Computed values

Nb(110) with a terrace Cl density of 4.9 per nm², etch step *NbOCl2 + *Cl → NbOCl3(g) (the Nb is an adatom, and takes Cl from the terrace), 1.23 nm² cell by r2SCAN+rVV10 → Nb-Cl distance at the transition state (a bond that the reaction forms) 3.12 Å, Nb-Cl distance at the transition state (a bond that the reaction breaks, shorter of two) 2.59 Å, Nb-Cl distance at the transition state (a bond that the reaction breaks, longer of two) 3.36 Å, lower bound on the transition state's imaginary frequency 39 cm-1